Calculated properties

formula	system	theory	remark	net Mo gain per ALD cycle at a substrate temperature of 100 °C [atoms/nm²]	net Mo gain per ALD cycle at a substrate temperature of 200 °C [atoms/nm²]
Mo(N(CH3)2)4/Si2H6 thermal ALD process for Mo on Mo(111)	doses: 10 Pa for 2 s then 100 Pa for 10 s, with 5 s purges	a mean-field microkinetic model on r2SCAN+rVV10//rev-vdW-DF2 (worse than guessing on published processes)	this model missed its lab check; the model has no sink for the precursor's carbon, so any that stays limits growth; saturation is unsure, as dense layers rebuild the surface; no growth of Mo, with solid C favoured; that may be false, as this functional puts deposition too far uphill	0.00	0.00